Calculated properties

| formula | functional | remark | energy penalty for P as an interstitial or interstitialcy relative to its most stable state there [eV] |
|---|---|---|---|
| diffusion of P atoms along the Σ5 (210) symmetric tilt grain boundary ([001] tilt axis) in bcc Mo | r²SCAN | this method missed its lab check; may depend on the cell's width | 1.16 |